Within r2SCAN, Mg₂Au₃Ga (space group P3̄m1) (remark: with spin-orbit coupling) is found to have an energy relative to competing phases of 59 meV/atom.
Ni₃Cu₁₃ (space group Amm2) was studied in r2SCAN, where its energy relative to competing phases equals 29 meV/atom and its density of states at the Fermi level equals 0.40 per eV per atom.
Within r2SCAN+rVV10, Cu2MgSnTe4 (space group I-4) (remark: with spin-orbit coupling) is found to have an energy relative to competing phases of 31 meV/atom.
Within rev-vdW-DF2, SiAs₄Te₇ (space group P3̄m1) (remark: with spin-orbit coupling) is found to have an energy relative to competing phases of 41 meV/atom.
Within r2SCAN, Ti4TaRe (space group P4/mmm) (remark: with spin-orbit coupling) is found to have an energy relative to competing phases of 91 meV/atom.
Within r2SCAN, AgCuZnSnTe₄ (space group I4̄) is found to have an energy relative to competing phases of 1 meV/atom.
NbAuAl₂ (space group P4/mmm) was studied in r2SCAN (remark: with spin-orbit coupling), where its energy relative to competing phases equals 41 meV/atom.
Within r2SCAN, KV₃Se₃ (space group P2₁/m) is found to have an energy relative to competing phases of 22 meV/atom and a density of states at the Fermi level of 0.37 per eV per atom.
Within r2SCAN+rVV10, Ga8BiAs7 (space group F-43m) (remark: with spin-orbit coupling) is found to have an energy relative to competing phases of 41 meV/atom.
Sc₂SnN (space group P6₃/mmc) was studied in r2SCAN+rVV10 (remark: with spin-orbit coupling), where its energy relative to competing phases equals 31 meV/atom.